Computed values

According to r²SCAN, W3RuCN3 (P-6m2, #187) has an electronic density of states near the Fermi level (within about 0.2 eV) of 0.511 states/eV per atom.

At the AM05 level, Al3Cu2 (P-3m1, #164) shows an electronic density of states near the Fermi level (within about 0.2 eV) of 0.248 states/eV per atom.

According to r²SCAN+SOC, Ir2Ti2Ca (I4/mmm, #139) has an electronic density of states near the Fermi level (within about 0.2 eV) of 0.682 states/eV per atom.

At the GGA-PBEsol level, orthorhombic PtSi ((100) in-plane biaxial strain of -1.5%) shows an electronic density of states near the Fermi level (within about 0.2 eV) of 0.237 states/eV per atom, an energy relative to the unstrained structure of 7.031 meV atom⁻¹ and a mean biaxial stress (tension positive) of -4.940 GPa.

According to r²SCAN, Zn2Pt2YSr (P-3m1, #164) (remark: doubtful) has an electronic density of states near the Fermi level (within about 0.2 eV) of 0.565 states/eV per atom.

According to DFT-LDA, Au2Cu (I4/mmm) has an electronic density of states near the Fermi level (within about 0.2 eV) of 0.295 states/eV per atom and a Fermi velocity averaged over the Fermi surface of 10.79 10⁵ m/s.

At the vdW-DF level, Zn4FeMn (P4/mmm, #123) ([100] axis strained by +1.6%, remaining dimensions unchanged) shows an electronic density of states near the Fermi level (within about 0.2 eV) of 0.556 states/eV per atom, a DOS spin polarization near E_F of -30.55 % and a maximum local spin moment of 3.133 Bohr magnetons.

At the optB88-vdW level, Ni5Mg (Cmmm, #65) shows an electronic density of states near the Fermi level (within about 0.2 eV) of 1.259 states/eV per atom, a DOS spin polarization near E_F of -60.53 % and a maximum local spin moment of 0.423 Bohr magnetons.

According to r²SCAN, AgKAsCl6 (C2, #5) (remark: doubtful: the average over energy may be far from the value at the Fermi level itself, and can even change the other way) has an electronic density of states near the Fermi level (within about 0.2 eV) of 0.581 states/eV per atom.

At the DFT-LDA level, NiPtLaSi (R3m, #160) (cell parameters taken from LaPtNiAl) shows an electronic density of states near the Fermi level (within about 0.2 eV) of 0.498 states/eV per atom and a Fermi velocity averaged over the Fermi surface of 5.538 10⁵ m/s.

At the MVS level, InTi3C (Cmmm, #65) (cell parameters taken from Ti3InN) shows an electronic density of states near the Fermi level (within about 0.2 eV) of 0.512 states/eV per atom.

According to SCAN, LaYGaSi (Amm2) has an electronic density of states near the Fermi level (within about 0.2 eV) of 0.742 states/eV per atom and a Fermi velocity averaged over the Fermi surface of 2.831 10⁵ m/s.

According to TPSS, Ba2Cd3Ag (R-3m) has an electronic density of states near the Fermi level (within about 0.2 eV) of 0.883 states/eV per atom.

According to r²SCAN, Sn2Ag2LaSr (P-3m1, #164) has an electronic density of states near the Fermi level (within about 0.2 eV) of 0.553 states/eV per atom, a polarization-averaged intraband plasma energy of 3.051 eV, a ħω_p,ab of 3.155 eV, a bare c-axis plasma frequency ω_p,c of 2.831 eV, a direction-averaged ρλ of 24.39 10⁻¹⁶ Ω m² and a basal-plane ρλ of 24.95 10⁻¹⁶ Ω m².

According to r²SCAN, MoGeSi (Fdd2, #43) has an electronic density of states near the Fermi level (within about 0.2 eV) of 0.232 states/eV per atom, a polarization-averaged intraband plasma energy of 1.887 eV and a direction-averaged ρλ of 51.15 10⁻¹⁶ Ω m².

At the v2-sregTM level, Al3CoRu2 (P-3m1, #164) shows an electronic density of states near the Fermi level (within about 0.2 eV) of 0.658 states/eV per atom.

At the GGA-PBEsol level, BaIrRhO6 (P312) (-0.5% uniaxial strain along [0001]) shows an electronic density of states near the Fermi level (within about 0.2 eV) of 0.657 states/eV per atom, an energy relative to the unstrained structure of 0.088 meV atom⁻¹ and a uniaxial stress σ (positive in tension) of -0.375 GPa.

According to SOGGA, PuCl3 (P63/m, #176) ((0001) in-plane biaxial strain of +4.5%) (remark: doubtful) has an electronic density of states near the Fermi level (within about 0.2 eV) of 2.444 states/eV per atom and a DOS spin polarization near E_F of 100 %.

At the SCAN level, CoTeI (Pmmn) (+2.4% uniaxial strain along [100], other dimensions held) shows an electronic density of states near the Fermi level (within about 0.2 eV) of 0.303 states/eV per atom.

At the TPSS level, ordered ScSe0.5Te0.5 (R3m, #160) shows an electronic density of states near the Fermi level (within about 0.2 eV) of 0.696 states/eV per atom and a Fermi velocity averaged over the Fermi surface of 2.820 10⁵ m/s.

At the OFR2 level, AgSn (Cmcm) shows an electronic density of states near the Fermi level (within about 0.2 eV) of 0.381 states/eV per atom and a Fermi velocity averaged over the Fermi surface of 9.858 10⁵ m/s.

At the GGA-PBEsol level, CrTi2 (Cmcm, #63) (under 2 GPa) shows an electronic density of states near the Fermi level (within about 0.2 eV) of 1.393 states/eV per atom.

At the r²SCAN level, AuPtPd2 (P4/mmm, #123) shows an electronic density of states near the Fermi level (within about 0.2 eV) of 1.470 states/eV per atom and a Fermi velocity averaged over the Fermi surface of 2.697 10⁵ m/s.

At the HSE level, La2PdZnAs2O2 (P-4m2) shows an electronic density of states near the Fermi level (within about 0.2 eV) of 0.335 states/eV per atom.

According to r²SCAN+SOC, Ti3HfCN2 (Imm2, #44) has an electronic density of states near the Fermi level (within about 0.2 eV) of 0.645 states/eV per atom.

At the AM05 level, Ni5Mn (Cmmm, #65) shows an electronic density of states near the Fermi level (within about 0.2 eV) of 1.289 states/eV per atom, a DOS spin polarization near E_F of -27.40 % and a maximum local spin moment of 2.998 Bohr magnetons.

At the HSE06+D3(BJ) level, AuF2 (Cmce, #64) (under uniaxial strain of -2% in the [001] direction) shows an electronic density of states near the Fermi level (within about 0.2 eV) of 0.284 states/eV per atom, an energy relative to the unstrained structure of 0.388 meV atom⁻¹ and a uniaxial stress σ (positive in tension) of -0.366 GPa.

According to r²SCAN, PdIrSi2 (Pmn21, #31) has an electronic density of states near the Fermi level (within about 0.2 eV) of 0.158 states/eV per atom.

At the HSE level, GaSc3O (Pm-3m, #221) (cell parameters taken from Sc3FeO) shows an electronic density of states near the Fermi level (within about 0.2 eV) of 0.451 states/eV per atom.

According to GGA-PBEsol, Al3NiHf2 (R-3m, #166) has an electronic density of states near the Fermi level (within about 0.2 eV) of 0.875 states/eV per atom.

At the MS0 level, W3Rh (Pm-3m) shows an electronic density of states near the Fermi level (within about 0.2 eV) of 0.928 states/eV per atom and a Fermi velocity averaged over the Fermi surface of 6.095 10⁵ m/s.

At the r²SCAN level, Al3AuY3Ge2 (P-62m, #189) shows an electronic density of states near the Fermi level (within about 0.2 eV) of 0.443 states/eV per atom.